First-principles data

formula  symmetry  system  functional  remark  result
wurtzite GaN  P63mc  interstitial H, in its lowest form at each charge  HSE06  not checked against measurements  relaxation volume (charge +1, Fermi level at the valence band top) 7.0 Å³; relaxation volume (charge +1, Fermi level at the conduction band bottom) 13.1 Å³; slope of the formation energy with tensile biaxial strain in the (001) plane (charge +1, Fermi level at the valence band top) -114 meV/%; slope of the formation energy with tensile strain under uniaxial stress along [100] (charge +1, Fermi level at the valence band top) -39 meV/%
O-precovered Ru(0001) (0.25 ML, hcp sites, 2×2)  -  Cl atom (bonded to Ta, and to 2 Ru of the surface) of intact adsorbed TaCl5, coverage 0.99 × 10¹⁴ cm⁻²  PBEsol ΔSCF on r2SCAN+rVV10 geometries  not checked against measurements  core-level Cl 2p3/2 binding-energy shift (relative to Cl bonded to Ta in gaseous TaCl5, 2.27 Å from its heavy neighbour, after adding the adsorbate-free surface's work function) -1.97 eV
Si27C18O45H54 supercell representing low-k OSG (SiCOH) with 2 terminal methyls per 3 Si  -  reaction Si-CH3 + HBr → Si-Br + CH4 of one molecule with one Si-CH3 bond, one site picked for a low-lying product, d(Si–C) = 1.85 Å, attacked Si bound to 3 O + 1 C, leaving C to 3 H + 1 Si, ∠Si–C–X = 111°, 111°, 111°  r2SCAN+rVV10  not checked against measurements; the glass is a bond-switching model  energy of the molecule beside the bond before it reacts (relative to the free gas and the empty glass) -0.11 eV
isolated system of one neutral magnesium atom and one neutral tin atom  -  energy: CM frame, scattering: classical, potential: repulsive part, state: lowest found  scalar-relativistic CCSD(T)  not checked against measurements  momentum-transfer cross section (at 100 eV) 3.77 Å²